Calculated properties

* Hg₂Pb₃S₅ [I4/mmm]: hybrid DFT (HSE06) electron effective mass m* 0.23 m₀
* Al₂BaBi₂O₇ [R32]: DFT (r2SCAN) electron effective mass m* 0.86 m₀
* BiS₃ScSe₂Sn₂ [Cm]: DFT (r2SCAN) electron effective mass m* 0.23 m₀
* F₆Fr₂Ni [Fm-3m], (001) in-plane biaxial strain of -0.75%: DFT-PBEsol (remark: doubtful) electron effective mass m* 5.03 m₀
* F₂SeTh [Pmmn]: DFT (r2SCAN) (remark: doubtful) electron effective mass m* 2.92 m₀
* Kr [Fm-3m], P = 4 GPa: r2SCAN+rVV10 electron effective mass m* 0.37 m₀ [measured: Kr (solid, Fm-3m) at ambient pressure: electron mass 0.5 m_e (from Wannier series of methyl iodide impurity, impurity absorption spectra)]
* AsF₆LiRb₂ [Fm-3m], -2.4% axial strain in the [001] direction: DFT-PBEsol (remark: doubtful) electron effective mass m* 1.37 m₀
* AsCaGaO [P6₃mc], +0.75% shear, axes [0001] and [1-100]: hybrid DFT (HSE06) (remark: doubtful) electron effective mass m* 0.28 m₀
* CsCl-type BaO [Pm-3m]: DFT (r2SCAN) electron effective mass m* 0.47 m₀ [measured: BaO (phase not stated): electron mass 0.59 m_e (600 K, Hall mobility)]
* MgO₂Zn [Cm], (001) in-plane biaxial strain of +1.6%: PBEsol+D3 electron effective mass m* 0.25 m₀
* Lu2SSe2 [Immm], +2% uniaxial strain along [001], other dimensions held: mTASK electron effective mass m* 0.44 m₀
* Al₂Cd₂F₂GeO₈Si [C2]: DFT-PBEsol electron effective mass m* 0.34 m₀
* nitronium nitrate (N2O5) [P63/mmc]: SOGGA11 (remark: doubtful) electron effective mass m* 8.94 m₀
* GaLiS₄Zn₂ [I-42m]: SCAN+rVV10 electron effective mass m* 0.24 m₀
* C₆H₆AlIO₂ [P-1], P = 0.5 GPa: rVV10 electron effective mass m* 2.90 m₀
* CF₅NS₂ [P-1], (100) in-plane biaxial strain of -1%: r2SCAN+D3(BJ) electron effective mass m* 3.53 m₀
* AlGeLiO₆Si [P2]: LAK electron effective mass m* 0.51 m₀
* BaSr2Ti3O9 [P-3m1], +2.4% uniaxial strain along [11-20]: DFT (r2SCAN) (remark: doubtful: the result may have an error that comes from the set-up or the analysis) electron effective mass m* 0.62 m₀
* SrMgO4 [C2], +0.5% biaxial strain in the (100) plane: WC electron effective mass m* 1.36 m₀
* Mg₃O₈V₂ [Cmce]: DFT-PBEsol (remark: doubtful) electron effective mass m* 4.61 m₀
* Al₂S₄Sr [I422]: MS2 electron effective mass m* 0.59 m₀
* PbSe₇TeZn₇ [P3m1]: DFT (r2SCAN) electron effective mass m* 0.92 m₀
* C₅FeO₅ [C2/c], (001) in-plane biaxial strain of +1%: r2SCAN+rVV10 electron effective mass m* 3.71 m₀
* C₆H₆N₂O₂ [Pna2₁]: rVV10 electron effective mass m* 2.88 m₀
* CSe₂ [Pa-3], P = 3 GPa: hybrid DFT (HSE06) (remark: doubtful) electron effective mass m* 1.25 m₀
* C16H4I4N4 [P-1]: rVV10 (remark: doubtful) electron effective mass m* 3.34 m₀
* C16H11ClO [P1], +1% biaxial strain in the (001) plane, other dimensions held: HSE06+D3(BJ) (remark: doubtful) electron effective mass m* 5.70 m₀
* chloranil (C₆Cl₄O₂), +1.5% biaxial strain in (001), no Poisson relaxation: GAM (remark: doubtful) electron effective mass m* 5.38 m₀
* Pb₃SSeTe [C2/m], (100) in-plane biaxial strain of +1.2%: AM05 electron effective mass m* 0.13 m₀
* Ge3Bi2Te6 [R-3m]: DFT (r2SCAN) electron effective mass m* 0.12 m₀
* BeSb₂ [P2₁/c], P = 5 GPa: hybrid DFT (HSE06) (remark: doubtful) electron effective mass m* 0.35 m₀
* CsMg₄P₂Sb [P4/mmm]: DFT-PBEsol electron effective mass m* 0.33 m₀